First-principles data

(110) defect chalcopyrite zinc gallium sulfide surface, terminated by a half layer of GaS2, with ZnGaS2 beneath by DFT (r2SCAN) → shift of the outer S atoms toward the vacuum, relative to the slab midplane -0.04 Å, shift of the outer Ga atoms toward the vacuum, relative to the slab midplane -0.37 Å
GaAl2P3 [Cc], Mg on Ga's site, in the growth that favours it most by r²SCAN with HSE06 band edges → defect formation energy with EF halfway between the VBM and CBM 0.66 eV
(110) nickel(II) perrhenate surface [C2/m], terminated by a half layer of O, with a half layer of O and Re beneath by r²SCAN+U+rVV10 → empty surface state depth below EC 0.12 eV, azimuthally averaged tensile surface stress 0.0 N/m
(100) LuNi4Cd surface [F-43m], terminated by 2 Ni, with Lu beneath by DFT (r2SCAN) → E_vac − EF 4.4 eV
(10-10) hexagonal trisodium phosphide surface, terminated by a half layer of Na, with Na2P beneath, from the bulk band edges by DFT (r2SCAN) → ionisation energy 2.7 eV
telluronevskite (Bi3TeSe2) [P-3m1], Bi and Te on each other's sites, charge: 0 by r²SCAN+rVV10 → defect formation energy E_form of a closely spaced antisite pair 0.32 eV
Ni2Sc2O7 [Fd-3m], oxygen-site chlorine (Cl_O), site 48f at 0.34 0.12 0.12, in equilibrium with the phases into which the crystal would decompose by r²SCAN with HSE06 band edges (remark: further charges may be stable) → defect formation energy with EF halfway between the VBM and CBM 2.94 eV
(10-1) Sr2YbTaO6 surface [P21/c], O-terminated, with O and O beneath, from the bulk band edges by DFT (r2SCAN) → conduction band minimum below the vacuum level 4.6 eV